Calculated properties

Within r2SCAN+rVV10, the Y_{Zr} defect in tetragonal ordered Hf₀.₅Zr₀.₅O₂ [I-4m2] (20% Y substitution) is found to have a net spin moment of the cell of 1 μB and a largest spin moment on one atom of 0.144 μB.

Within r2SCAN, an isolated sheet of trigonal Al₂Ge₂Se₅ [P-3m1] (1L) is found to have a calculated band gap of 0.25 eV.

Within PBE, the Ta_{Hf} defect (site 1 of 2) in monoclinic Hf₂O₈TiV [Pm] (substituted fraction x = 1/4) is found to have a net spin moment of the cell of 3 μB and a largest spin moment on one atom of 1.328 μB.

Within SevenNet-0 (machine-learned potential), substitutional vanadium on the Nb site in WC-type NNb (substituted fraction x = 1/18) is found to have a substitution energy of 0.64 eV.

tetragonal InMg(1 1 0) [P4/mmm] (9.1 Å thick film) was studied in PET-MAD-S 1.6 (machine-learned potential), where its surface energy equals 0.62 J/m².

trigonal Al₃NiPt(11-20) [P3m1] (8.3 Å thick film) was studied in PBE, where its work function equals 4.72 eV.

trigonal MoN₂Ti(10-10) [P-3m1] (4.9 Å thick film) was studied in rVV10, where its density of states within about 0.2 eV of the Fermi level equals 0.499 states/eV per atom.

Within PBE, monoclinic CdMg₅ [C2/m] (remark: doubtful) is found to have a density of states within about 0.4 eV of the Fermi level of 0.350 states/eV per atom.

Within PBEsol, rhombohedral CoNiSi₄(11-20) [R-3m] (9.4 Å thick film) is found to have a mean distance to the nearest neighbour of 2.289 Å, a distance between the film's outermost nuclei of 7.626 Å and a shortest distance between two atoms of 2.261 Å.

Within PET-MAD-S 1.6 (machine-learned potential), the (110) surface of InBi [F-43m] (14.5 Å film) is found to have a surface energy of 0.36 J/m².

Within rev-vdW-DF2, the neutral V_{S} defect in trigonal ordered W₀.₅Mo₀.₅S₀.₅Te₁.₅ [P3m1] (biaxial ε_∥ = +2.4%, (0001) plane in the ordered lattice's basis, cell size 24 atoms, μ_i at pure-element values) is found to have a formation energy of 3.62 eV.

monoclinic CdPb₃Te₄(1 0 0) [C2/m] (7.3 Å thick film) was studied in PBEsol, where its mean distance to the nearest neighbour equals 3.007 Å, its distance between the film's outermost nuclei equals 6.342 Å and its shortest distance between two atoms equals 2.942 Å.